First-principles data

ZnIr₄Nb₅ in P4/mmm / DFT (PBEsol) / electronic density of states near the Fermi level (within about 0.4 eV): 0.793 states/eV per atom
infinite-layer NiLaO₂ / PBEsol+U / electronic density of states near the Fermi level (within about 0.4 eV): 0.106 states/eV per atom / electron spin polarization in an energy window around EF: 54.24 % / maximum local spin moment: 0.974 μB
Al₈Co₇Ti in Cmmm, middle dopant pair / DFT (PBEsol) / electronic density of states near the Fermi level (within about 0.4 eV): 0.599 states/eV per atom / electron spin polarization in an energy window around EF: 18.97 % / total spin moment ms of the cell: 4.381 μB / maximum local spin moment: 0.551 μB / E_int of the pair (< 0 for attraction): -0.470 eV
Ru₇Nb₂Ta₂Ti₃ in Pm, neutral missing Ti atom (site 3 of 3), 28-atom simulation cell / TM / electronic density of states near the Fermi level (within about 0.4 eV): 0.656 states/eV per atom